Relaxed structures from a DFT study of a Si vacancy near the interface of Si3N4 on Si(111)

They can include metastable forms and reference structures, such as a clean host or a free molecule. Learned potentials proposed many of the starting structures, and made any amorphous part.

A periodic cell (H25N83Si171), relaxed in r2SCAN:
279
Lattice="11.5491 0 0 0 13.3358 0 -0.9832 0.6514 26.3475" pbc="T T T"
Si 7.43 6.515 0.445
Si 1.613 3.396 0.488
Si 11.141 6.693 0.454
Si 3.617 6.938 0.552
Si 11.223 0.319 0.737
Si 5.274 3.608 0.699
Si 1.787 10.193 0.654
Si 5.686 10.217 0.717
Si 3.492 0.195 0.776
Si 9.32 10.25 0.923
Si 9.344 3.394 1
Si 7.492 0.192 1.148
Si 1.645 5.705 1.152
Si 11.316 9.012 1.252
Si 7.475 8.871 1.395
Si 5.44 5.776 1.511
Si 3.684 9.111 1.452
Si 1.573 12.405 1.497
Si 5.467 12.417 1.548
Si 3.485 2.394 1.571
Si 7.258 2.487 1.601
Si 9.326 5.679 1.582
Si 11.325 2.422 1.719
Si 9.433 12.429 1.807
Si 1.672 5.726 3.626
Si 11.327 9.044 3.712
Si 7.451 9.02 3.802
Si 3.637 9.082 3.811
Si 3.558 2.413 3.914
Si 7.387 2.444 3.937
Si 9.358 5.75 3.914
Si 5.509 5.78 3.868
Si 1.631 12.42 3.867
Si 5.487 12.435 3.888
Si 11.305 2.407 4.028
Si 9.427 12.414 4.085
Si 1.693 7.931 4.526
Si 3.555 4.655 4.6
Si 11.331 4.666 4.621
Si 9.401 7.984 4.619
Si 3.573 11.298 4.614
Si 7.421 11.29 4.63
Si 1.67 1.283 4.748
Si 5.488 1.311 4.71
Si 9.326 1.327 4.749
Si 7.418 4.664 4.674
Si 5.524 7.984 4.671
Si 11.334 11.235 4.691
Si 1.699 7.947 6.924
Si 3.564 4.648 6.978
Si -0.228 4.662 6.979
Si 7.444 4.668 7.002
Si 5.519 7.994 7.022
Si 9.38 7.985 6.982
Si -0.229 11.304 7.03
Si 3.595 11.31 6.958
Si 7.415 11.346 7.017
Si 1.679 1.297 7.093
Si 5.518 1.321 7.058
Si 9.334 1.318 7.096
Si 1.695 10.175 7.723
Si 9.352 10.222 7.726
Si -0.267 0.209 7.845
Si 1.656 3.539 7.845
Si 5.519 3.57 7.781
Si 9.374 3.558 7.782
Si 3.608 6.84 7.794
Si -0.232 6.867 7.754
Si 7.439 6.879 7.781
Si 5.502 10.224 7.806
Si 3.616 13.503 7.809
Si 7.405 0.239 7.962
Si 1.699 10.194 10.047
Si 9.335 10.233 10.047
Si 9.262 3.524 10.105
Si 5.631 3.573 10.116
Si -0.232 6.847 10.1
Si 7.425 6.874 10.129
Si 3.638 13.49 10.143
Si 1.63 3.533 10.224
Si 3.641 6.771 10.161
Si 5.499 10.221 10.164
Si -0.26 13.565 10.215
Si 7.398 0.26 10.392
Si -0.255 9.116 10.724
Si 3.702 2.39 10.828
Si 9.346 5.744 10.85
Si 3.575 9.025 10.841
Si 7.445 9.1 10.848
Si 1.702 12.416 10.888
Si 9.366 12.425 10.93
Si 1.688 5.765 11.012
Si -0.375 2.446 11.102
Si 5.597 5.721 11.105
Si 5.476 12.399 11.151
Si -0.276 9.061 13.008
Si 3.644 2.326 13.128
Si 9.344 5.765 13.172
Si 3.48 9.02 13.153
Si 7.401 9.067 13.165
Si 9.386 12.337 13.24
Si 1.671 12.438 13.222
Si 1.779 5.782 13.4
Si -0.334 2.55 13.541
Si 5.607 5.694 13.548
Si 7.455 2.138 13.644
Si 5.396 12.297 13.577
Si 9.363 8.011 13.865
Si -0.197 11.23 13.9
Si 1.663 1.367 13.998
Si 5.442 8.058 14.002
Si 7.451 11.228 14.037
Si 3.65 4.451 14.086
Si 1.532 8.037 14.076
Si -0.255 5.01 14.188
Si 3.389 11.097 14.179
Si 7.64 4.563 14.301
Si 9.509 1.052 14.35
Si 5.333 1.177 14.382
H 7.635 11.015 15.507
N 9.678 8.19 15.585
N 5.385 8.655 15.629
N 0.157 11.195 15.637
N 1.931 1.467 15.715
N 3.538 3.857 15.692
H 7.173 2.074 15.821
N -0.548 5.845 15.805
N 1.039 8.404 15.799
N 3.005 10.427 15.819
N 9.876 13.554 15.885
N 8.091 4.751 16.003
H 9.364 9.084 15.954
N 4.747 1.183 16.105
H 6.129 8.298 16.227
H 1.526 0.763 16.338
Si 3.33 2.221 16.32
Si -0.423 7.588 16.309
Si 1.335 10.08 16.33
Si 9.713 4.978 16.618
Si 4.309 9.547 16.631
H -0.296 3.149 16.663
Si -0.568 12.371 16.674
N 7.135 2.225 16.835
N 10.279 3.362 16.846
Si 8.779 13.33 17.21
Si 7.097 3.916 17.255
Si 4.028 4.38 17.279
N 7.054 12.989 17.271
Si 5.934 1.125 17.389
N 5.633 4.614 17.511
H 3.231 7.608 17.515
H 8.183 7.871 17.532
H 3.526 12.426 17.586
H 1.991 5.403 17.671
N 5.228 10.549 17.676
N 9.687 11.88 17.681
N 0.669 13.035 17.732
N 3.661 8.486 17.797
N 3.248 2.86 17.897
N 2.932 5.515 18.034
N 10.842 8.137 18.043
N 1.002 10.379 18.03
Si 6.619 11.485 18.038
N 9.562 5.795 18.131
H 0.34 0.546 18.192
Si 9.644 2.695 18.281
N 9.391 1.022 18.441
Si 9.272 7.42 18.388
N 7.856 10.343 18.538
N 3.23 12.14 18.514
N 8.177 3.603 18.637
Si 1.566 11.918 18.716
H 10.046 5.352 18.905
N 5.126 1.414 19.031
Si 0.09 9.317 19.043
Si 9.251 11.193 19.149
H 0.151 3.51 19.15
Si 4.461 11.135 19.175
Si 4.441 8.357 19.304
N -0.594 2.882 19.425
N 6.134 8.099 19.37
Si 3.754 2.531 19.457
N 5.891 12.05 19.483
H 7.338 1.052 19.551
Si 3.076 5.555 19.745
Si 7.349 9.238 19.685
Si 8.699 0.65 19.949
H 1.624 1.717 19.922
N 8.482 7.755 19.992
N 10.349 10.133 20.014
Si 7.788 4.164 20.169
N 3.715 7.099 20.151
Si 5.585 13.565 20.178
N 4.058 4.137 20.275
N 6.601 5.398 20.286
N 4.133 9.795 20.266
N 8.601 12.311 20.321
N 1.186 8.979 20.36
N 1.511 11.949 20.449
N 2.43 1.951 20.496
N 1.523 6.09 20.531
Si 6.832 6.996 20.469
Si 2.207 7.667 20.829
H 9.094 7.853 20.809
N 9.283 4.51 20.933
Si 10.377 3.146 20.997
N 9.177 1.802 21.16
N 6.773 3.222 21.23
Si 5.503 4.394 21.219
N 7.207 9.921 21.222
N 4.376 12.94 21.277
Si 1.366 10.47 21.376
N 6.575 0.637 21.576
Si 2.772 12.494 21.627
Si 7.746 11.537 21.72
N 0.335 3.899 21.786
Si 10.216 10.089 21.79
Si 0.664 5.56 21.903
Si 7.613 1.948 21.972
Si 3.775 9.632 22.036
N 6.529 7.343 22.14
Si 2.067 1.939 22.209
N 2.746 10.916 22.344
N 2.738 8.24 22.373
Si 9.426 5.029 22.521
N -0.84 6.198 22.519
N 0.152 10.426 22.522
Si 6.607 8.961 22.552
N 9.125 11.158 22.609
Si 5.494 13.125 22.581
N 9.61 8.687 22.761
N 2.422 13.657 22.778
N 5.182 4.977 22.864
N 6.537 11.879 23.017
H 2.607 5.476 23.102
N 5.083 9.536 23.073
N 0.594 1.905 23.193
N 3.33 2.68 23.245
N 8.051 5.498 23.317
N 1.687 5.875 23.285
N 9.951 3.614 23.412
Si 6.452 6.102 23.383
Si 0.099 3.514 23.489
Si 10.488 7.468 23.647
N 7.812 1.903 23.67
Si 1.979 7.537 23.771
Si 8.909 9.912 23.798
Si 3.299 1.065 24.031
Si 4.386 3.845 23.996
N 4.965 13.901 24.019
N 0.43 8.201 24.136
N 7.292 9.52 24.09
Si 5.948 10.642 24.078
Si 0.201 9.941 24.18
Si 6.357 1.527 24.561
Si 9.121 2.67 24.589
Si 0.586 1.7 24.902
N 5.6 2.985 24.871
H 3.918 7.976 24.949
N 10.18 10.165 24.911
Si 8.351 5.702 24.998
H 2.042 11.187 24.966
N 6.727 6.449 25.147
N 9.679 6.874 25.122
N 0.637 3.481 25.162
H 6.284 3.664 25.205
N 2.973 7.667 25.161
H 4.95 12.253 25.213
H 3.335 5.549 25.311
N 1.141 10.835 25.266
H 10.141 11.101 25.296
N 2.163 0.988 25.387
N 10.347 1.467 25.356
N 3.862 4.687 25.384
N 5.057 11.25 25.378
N 8.536 4.038 25.598
H 7.672 13.329 25.604
H 8.142 11.292 25.833
N 7.074 0.767 25.864

A periodic cell (H25N83Si171, charge +1, net moment 1 μB), relaxed in r2SCAN:
279
Lattice="11.5491 0 0 0 13.3358 0 -0.9832 0.6514 26.3475" pbc="T T T"
Si 7.43 6.511 0.446
Si 1.614 3.396 0.483
Si 11.142 6.691 0.456
Si 3.618 6.935 0.555
Si 11.222 0.316 0.729
Si 5.275 3.606 0.696
Si 1.789 10.191 0.652
Si 5.685 10.214 0.713
Si 3.489 0.193 0.77
Si 9.319 10.243 0.916
Si 9.344 3.393 0.998
Si 7.491 0.189 1.145
Si 1.645 5.7 1.155
Si 11.317 9.009 1.241
Si 7.474 8.859 1.379
Si 5.442 5.77 1.514
Si 3.685 9.106 1.451
Si 1.572 12.402 1.49
Si 5.464 12.413 1.538
Si 3.485 2.391 1.562
Si 7.258 2.484 1.594
Si 9.326 5.676 1.585
Si 11.327 2.42 1.709
Si 9.434 12.423 1.794
Si 1.673 5.71 3.631
Si 11.328 9.028 3.703
Si 7.451 8.99 3.779
Si 3.637 9.066 3.808
Si 3.555 2.402 3.9
Si 7.387 2.433 3.929
Si 9.358 5.734 3.917
Si 5.51 5.764 3.871
Si 1.631 12.407 3.858
Si 5.484 12.419 3.873
Si 11.31 2.394 4.013
Si 9.43 12.396 4.071
Si 1.692 7.915 4.524
Si 3.559 4.637 4.601
Si 11.328 4.648 4.622
Si 9.403 7.97 4.613
Si 3.572 11.283 4.604
Si 7.422 11.259 4.581
Si 1.673 1.269 4.736
Si 5.483 1.298 4.683
Si 9.334 1.313 4.72
Si 7.42 4.646 4.68
Si 5.525 7.969 4.667
Si 11.336 11.218 4.68
Si 1.697 7.921 6.921
Si 3.593 11.288 6.946
Si 5.503 1.3 7.023
Si -0.23 4.638 6.985
Si 3.568 4.625 6.981
Si 7.44 4.649 7.012
Si 5.516 7.972 7.02
Si 9.38 7.963 6.977
Si -0.225 11.281 7.018
Si 7.414 11.278 6.951
Si 1.681 1.281 7.079
Si 9.35 1.29 7.061
Si 1.696 10.151 7.716
Si 9.356 10.202 7.714
Si 1.658 3.518 7.845
Si 5.524 3.536 7.788
Si 9.363 3.52 7.783
Si -0.237 6.845 7.758
Si 3.608 6.818 7.796
Si 7.439 6.863 7.783
Si 5.5 10.205 7.795
Si -0.257 13.523 7.831
Si 3.614 13.481 7.793
Si 7.408 13.511 7.82
Si 1.699 10.167 10.037
Si 9.329 10.224 10.034
Si 5.563 3.547 10.126
Si 9.388 3.516 10.113
Si -0.243 6.829 10.102
Si 7.416 6.857 10.129
Si 3.627 13.475 10.124
Si 1.636 3.535 10.22
Si 3.641 6.757 10.161
Si 5.505 10.213 10.155
Si -0.239 13.546 10.2
Si 7.398 13.46 10.176
Si -0.262 9.109 10.726
Si 3.667 2.365 10.841
Si 3.581 9.014 10.843
Si 9.329 5.736 10.882
Si 7.447 9.09 10.85
Si 1.708 12.386 10.885
Si 9.376 12.432 10.912
Si 1.684 5.765 11.022
Si -0.314 2.412 11.135
Si 5.597 5.7 11.12
Si 5.476 12.411 11.132
Si -0.277 9.082 13.01
Si 3.635 2.348 13.138
Si 9.352 5.787 13.201
Si 3.48 9.038 13.154
Si 7.402 9.08 13.166
Si 1.675 12.448 13.218
Si 9.378 12.362 13.23
Si 1.779 5.804 13.41
Si -0.307 2.572 13.567
Si 5.601 5.719 13.566
Si 5.407 12.317 13.57
Si 7.479 2.258 13.829
Si 9.367 8.038 13.876
Si -0.198 11.254 13.898
Si 1.673 1.368 14.019
Si 5.44 8.084 14.008
Si 7.455 11.243 14.033
Si 3.646 4.472 14.098
Si 1.532 8.06 14.083
Si -0.249 5.035 14.215
Si 3.391 11.115 14.179
Si 9.544 1.067 14.354
Si 5.319 1.195 14.387
Si 7.637 4.648 14.37
H 7.642 11.04 15.501
N 9.683 8.214 15.591
N 5.391 8.681 15.631
N 0.158 11.219 15.632
N 1.946 1.457 15.729
N 3.53 3.869 15.698
H 7.102 2.126 15.844
N -0.541 5.866 15.826
N 1.04 8.428 15.8
N 3.008 10.447 15.815
N 9.874 13.571 15.885
H 9.352 9.096 15.975
N 4.76 1.209 16.103
N 8.094 4.814 16.06
H 6.135 8.323 16.229
Si 3.332 2.235 16.33
Si -0.421 7.614 16.323
Si 1.337 10.103 16.332
H 1.532 0.766 16.363
Si 4.31 9.565 16.636
H -0.298 3.165 16.683
Si 9.728 5.002 16.657
Si -0.566 12.386 16.682
N 10.272 3.373 16.847
N 7.133 2.256 16.859
Si 8.778 13.343 17.216
Si 7.093 3.952 17.287
Si 4.019 4.398 17.287
N 7.053 13.007 17.27
Si 5.936 1.142 17.408
N 5.622 4.643 17.511
H 3.227 7.625 17.516
H 8.198 7.842 17.541
H 3.527 12.434 17.585
H 1.977 5.412 17.683
N 5.228 10.567 17.677
N 9.685 11.894 17.68
N 0.668 13.056 17.738
N 3.662 8.501 17.797
N 3.25 2.873 17.903
N 2.92 5.528 18.04
N 10.845 8.157 18.048
N 1 10.401 18.029
Si 6.62 11.499 18.042
H 0.33 0.56 18.203
N 9.604 5.8 18.177
Si 9.64 2.71 18.29
N 9.388 1.036 18.442
Si 9.286 7.423 18.416
N 7.857 10.354 18.537
N 3.23 12.156 18.515
N 8.175 3.619 18.653
Si 1.567 11.936 18.721
H 10.095 5.361 18.948
N 5.123 1.427 19.035
Si 0.094 9.336 19.047
H 0.157 3.514 19.157
Si 4.462 11.15 19.181
Si 9.251 11.204 19.152
Si 4.442 8.37 19.306
N -0.597 2.895 19.43
N 6.135 8.111 19.371
Si 3.752 2.547 19.465
N 5.892 12.065 19.484
H 7.337 1.064 19.552
Si 7.349 9.25 19.687
Si 3.072 5.569 19.751
H 1.633 1.699 19.925
Si 8.698 0.662 19.954
N 8.483 7.77 20.004
N 10.351 10.148 20.016
Si 7.79 4.179 20.187
N 3.714 7.113 20.152
Si 5.584 13.576 20.184
N 4.057 4.151 20.277
N 6.601 5.411 20.29
N 4.135 9.808 20.268
N 8.601 12.323 20.321
N 1.191 8.996 20.359
N 2.431 1.965 20.498
N 1.521 6.104 20.535
Si 6.83 7.009 20.473
N 1.512 11.963 20.452
Si 2.207 7.681 20.833
H 9.086 7.872 20.828
N 9.287 4.522 20.94
Si 10.379 3.156 21.005
N 9.175 1.814 21.162
N 6.771 3.235 21.239
Si 5.501 4.407 21.224
N 7.207 9.934 21.224
N 4.377 12.947 21.279
Si 1.368 10.483 21.379
N 6.575 0.649 21.578
Si 2.773 12.504 21.63
Si 7.748 11.547 21.724
N 0.339 3.91 21.788
Si 10.217 10.1 21.793
Si 0.666 5.571 21.908
Si 7.612 1.959 21.977
Si 3.776 9.643 22.04
N 6.529 7.354 22.144
Si 2.067 1.95 22.21
N 2.747 10.928 22.346
N 2.737 8.252 22.377
Si 9.429 5.04 22.528
N -0.838 6.208 22.524
N 0.154 10.435 22.524
Si 6.608 8.972 22.555
N 9.128 11.168 22.612
Si 5.495 13.133 22.584
N 9.612 8.697 22.764
N 2.423 13.668 22.777
N 5.181 4.989 22.868
N 6.54 11.89 23.02
H 2.61 5.486 23.104
N 5.085 9.547 23.074
N 0.591 1.912 23.189
N 3.329 2.69 23.246
N 8.051 5.507 23.319
N 1.689 5.884 23.289
N 9.953 3.62 23.412
Si 6.452 6.112 23.386
Si 0.101 3.521 23.489
N 7.813 1.91 23.673
Si 10.489 7.477 23.651
Si 1.98 7.545 23.775
Si 8.911 9.922 23.801
Si 3.3 1.074 24.03
Si 4.386 3.854 23.997
N 4.965 13.91 24.021
N 0.431 8.209 24.142
N 7.294 9.529 24.092
Si 5.95 10.652 24.079
Si 0.204 9.948 24.182
Si 6.357 1.535 24.563
Si 9.122 2.675 24.588
Si 0.585 1.703 24.897
N 5.602 2.995 24.873
N 10.184 10.177 24.914
Si 8.351 5.706 24.998
H 3.918 7.983 24.956
H 2.047 11.194 24.967
N 9.679 6.879 25.126
N 0.639 3.485 25.16
H 6.289 3.674 25.199
N 6.727 6.452 25.151
N 2.975 7.669 25.166
H 4.945 12.258 25.215
H 3.334 5.555 25.314
N 1.147 10.839 25.267
H 10.146 11.118 25.288
N 2.161 0.991 25.384
N 10.348 1.469 25.352
N 3.86 4.692 25.386
N 5.056 11.255 25.378
N 8.538 4.043 25.598
H 7.667 13.328 25.596
H 8.139 11.289 25.829
N 7.074 0.769 25.863

A periodic cell (H25N83Si171, charge +1, net moment 1 μB), relaxed in r2SCAN:
279
Lattice="11.5491 0 0 0 13.3358 0 -0.9832 0.6514 26.3475" pbc="T T T"
Si 1.612 3.401 0.483
Si 7.433 6.518 0.454
Si 11.147 6.694 0.467
Si 3.622 6.935 0.561
Si 11.225 0.318 0.727
Si 5.277 3.61 0.703
Si 1.793 10.19 0.668
Si 5.689 10.214 0.714
Si 3.491 0.195 0.769
Si 9.325 10.243 0.926
Si 9.349 3.394 0.992
Si 7.492 0.19 1.144
Si 1.651 5.701 1.165
Si 11.322 9.008 1.27
Si 7.477 8.863 1.389
Si 5.446 5.772 1.523
Si 3.69 9.105 1.461
Si 1.573 12.404 1.493
Si 5.465 12.412 1.536
Si 3.48 2.394 1.56
Si 7.262 2.486 1.593
Si 9.328 5.676 1.59
Si 11.328 2.42 1.711
Si 9.435 12.427 1.8
Si 1.68 5.707 3.647
Si 11.328 9.026 3.727
Si 7.449 8.992 3.793
Si 3.638 9.062 3.82
Si 3.542 2.401 3.899
Si 7.381 2.431 3.93
Si 9.357 5.732 3.928
Si 5.511 5.76 3.882
Si 1.625 12.407 3.865
Si 5.478 12.413 3.872
Si 11.3 2.397 4.019
Si 9.423 12.4 4.079
Si 1.696 7.912 4.539
Si 3.565 4.628 4.622
Si 11.331 4.651 4.63
Si 9.399 7.968 4.63
Si 3.566 11.281 4.609
Si 7.415 11.261 4.595
Si 1.659 1.269 4.743
Si 5.469 1.293 4.666
Si 9.323 1.315 4.736
Si 7.418 4.64 4.695
Si 5.526 7.963 4.679
Si 11.328 11.221 4.692
Si 1.699 7.913 6.938
Si 5.487 1.286 7
Si -0.234 4.636 6.991
Si 3.586 4.599 7.012
Si 7.44 4.629 7.032
Si 5.517 7.959 7.033
Si 9.377 7.964 6.999
Si -0.241 11.281 7.032
Si 3.581 11.282 6.953
Si 7.399 11.29 6.969
Si 1.66 1.279 7.088
Si 9.32 1.293 7.081
Si 1.684 10.148 7.722
Si 9.337 10.207 7.732
Si 5.536 3.492 7.822
Si 9.377 3.525 7.798
Si -0.236 6.845 7.769
Si 3.612 6.799 7.807
Si 7.441 6.846 7.794
Si 5.489 10.194 7.796
Si -0.285 13.525 7.842
Si 3.593 13.478 7.791
Si 7.371 13.515 7.845
Si 1.654 3.517 7.854
Si 1.692 10.159 10.045
Si 9.418 3.555 10.13
Si 7.432 6.827 10.143
Si -0.225 6.877 10.119
Si 9.288 10.292 10.059
Si 3.562 13.459 10.127
Si 7.225 0.382 10.21
Si 5.701 3.288 10.171
Si 1.647 3.534 10.235
Si 3.685 6.702 10.174
Si 5.487 10.199 10.157
Si -0.308 13.556 10.216
Si -0.29 9.151 10.722
Si 3.651 2.348 10.826
Si 3.58 8.976 10.83
Si 7.434 9.078 10.845
Si 9.381 5.758 10.877
Si 1.645 12.381 10.88
Si 9.228 12.546 10.901
Si 1.696 5.768 11.02
Si -0.305 2.443 11.114
Si 5.652 5.562 11.088
Si 5.434 12.398 11.088
Si -0.292 9.092 13.008
Si 3.606 2.328 13.13
Si 3.472 9.024 13.139
Si 9.364 5.776 13.205
Si 7.4 9.072 13.163
Si 9.316 12.408 13.233
Si 1.649 12.453 13.218
Si 1.787 5.797 13.412
Si 5.609 5.71 13.536
Si 5.375 12.267 13.523
Si -0.349 2.582 13.555
Si 9.361 8.032 13.886
Si -0.232 11.272 13.897
Si 1.627 1.378 14.02
Si 5.436 8.079 13.991
Si 7.428 11.236 14.036
Si 3.665 4.457 14.084
Si 1.526 8.059 14.075
Si -0.238 5.035 14.224
Si 3.367 11.102 14.155
Si 5.24 1.1 14.4
Si 9.529 1.075 14.448
Si 7.634 4.7 14.434
Si 7.385 2.255 14.719
H 7.589 11.043 15.514
N 9.692 8.217 15.602
N 5.388 8.668 15.621
N 0.166 11.204 15.632
N 1.867 1.521 15.744
N 3.618 3.837 15.697
N 1.055 8.426 15.805
N 3.015 10.452 15.808
N -0.509 5.874 15.851
N 9.957 13.551 15.922
H 9.357 9.097 15.984
N 4.645 1.089 16.132
H 5.883 2.907 16.145
N 8.095 4.989 16.13
H 6.134 8.31 16.216
Si 3.288 2.227 16.341
Si -0.407 7.627 16.325
Si 1.353 10.096 16.325
H 1.484 0.802 16.364
N 6.772 2.524 16.506
H -0.397 3.109 16.557
Si 4.325 9.579 16.616
Si 9.751 5.05 16.68
Si -0.513 12.361 16.699
N 10.209 3.382 16.816
N 7.091 13.092 17.24
Si 8.847 13.307 17.22
Si 7.091 4.148 17.321
Si 3.998 4.427 17.293
Si 5.881 1.131 17.365
H 3.23 7.662 17.506
N 5.59 4.75 17.558
H 8.217 7.779 17.551
N 5.252 10.597 17.645
H 3.531 12.445 17.575
H 1.937 5.424 17.688
N 9.726 11.886 17.708
N 3.677 8.53 17.793
N 0.698 13.053 17.753
N 3.256 2.896 17.904
N 2.884 5.543 18.031
N 1.011 10.404 18.027
Si 6.638 11.535 18.007
N 10.859 8.157 18.059
H 0.36 0.564 18.205
N 9.651 5.781 18.237
Si 9.646 2.735 18.286
N 9.345 1.071 18.416
Si 9.312 7.413 18.441
N 7.865 10.379 18.525
N 3.248 12.163 18.51
N 8.12 3.578 18.617
Si 1.591 11.928 18.728
H 10.294 5.415 18.932
N 5.144 1.459 19.009
H 0.19 3.469 19.149
Si 0.106 9.342 19.051
Si 4.488 11.166 19.164
Si 9.263 11.203 19.171
Si 4.453 8.384 19.3
N -0.609 2.913 19.424
N 6.146 8.119 19.362
N 5.911 12.106 19.441
H 7.321 1.059 19.54
Si 3.755 2.576 19.468
Si 3.063 5.59 19.743
Si 7.353 9.267 19.674
Si 8.681 0.674 19.947
H 1.746 1.498 19.95
N 8.493 7.79 20.009
N 10.361 10.15 20.025
N 3.716 7.127 20.139
Si 7.784 4.173 20.178
Si 5.602 13.602 20.168
N 4.055 4.173 20.274
N 6.612 5.421 20.283
N 4.162 9.828 20.257
N 8.612 12.337 20.321
N 1.205 9.012 20.361
N 2.454 1.981 20.496
N 1.52 6.123 20.531
Si 6.842 7.022 20.472
N 1.527 11.971 20.454
Si 2.215 7.695 20.834
H 9.085 7.901 20.842
N 9.277 4.524 20.926
Si 10.381 3.168 21.011
N 9.164 1.83 21.14
N 6.761 3.241 21.23
Si 5.502 4.428 21.225
N 7.215 9.95 21.212
N 4.394 12.948 21.254
Si 1.381 10.493 21.387
N 6.579 0.663 21.568
Si 2.793 12.508 21.628
Si 7.763 11.555 21.73
N 0.345 3.921 21.776
Si 10.233 10.103 21.803
Si 0.669 5.582 21.906
Si 7.61 1.973 21.977
Si 3.794 9.652 22.034
N 6.539 7.365 22.14
Si 2.08 1.963 22.211
N 2.766 10.935 22.345
N 2.754 8.261 22.374
Si 9.426 5.048 22.516
N -0.837 6.212 22.519
Si 6.623 8.984 22.549
N 0.17 10.444 22.531
N 9.142 11.175 22.612
Si 5.503 13.141 22.572
N 9.622 8.704 22.764
N 2.438 13.679 22.764
N 5.184 5.005 22.865
N 6.551 11.902 23.014
H 2.617 5.489 23.096
N 5.101 9.559 23.066
N 0.601 1.921 23.18
N 3.337 2.702 23.241
N 8.056 5.516 23.317
N 1.699 5.893 23.28
N 9.954 3.612 23.381
Si 6.459 6.125 23.391
Si 0.105 3.528 23.481
N 7.819 1.911 23.667
Si 10.497 7.481 23.655
Si 1.994 7.552 23.775
Si 8.924 9.929 23.806
Si 3.306 1.081 24.029
Si 4.392 3.864 23.999
N 4.97 13.917 24.006
N 0.442 8.212 24.132
N 7.305 9.54 24.085
Si 5.961 10.662 24.078
Si 0.217 9.951 24.191
Si 6.363 1.538 24.561
Si 9.132 2.678 24.581
Si 0.588 1.712 24.892
N 5.611 3 24.859
N 10.195 10.175 24.914
Si 8.359 5.714 25.001
H 3.93 7.977 24.965
H 2.065 11.179 24.991
N 6.734 6.462 25.15
N 9.689 6.884 25.127
N 0.634 3.495 25.151
H 6.292 3.676 25.204
N 2.982 7.672 25.168
H 4.958 12.263 25.222
N 10.354 1.474 25.344
H 3.338 5.557 25.319
N 1.157 10.837 25.279
H 10.156 11.103 25.319
N 2.165 0.999 25.376
N 3.868 4.697 25.388
N 5.064 11.259 25.375
N 8.553 4.047 25.587
H 7.674 13.332 25.596
H 8.153 11.283 25.835
N 7.074 0.769 25.858
